Computed values

## Al5 Ir1 in P4/mmm
GGA-PBEsol results
bulk modulus: 112 GPa

## NaAuTe2 in C2/m
optPBE-vdW results
density of states within about 0.2 eV of the Fermi level: 0.189 states/eV per atom
mean Fermi velocity: 7.963 10⁵ m/s